First-principles data

Formula	Symmetry	System	Functional	OOH adsorption energy (RPBE) [eV]
kotulskite (PdTe)	P63/mmc, #194	(0001)-oriented surface, slab: large	RPBE	4.124